At the N12 level, a slab cut parallel to the (010) plane of HfCo6Zn5 (slab thickness ca. 12 Å, Miller indices {110} in the underlying cubic lattice, Hg substitution at the outermost Zn positions) shows an E_vac − EF of 4.31 eV.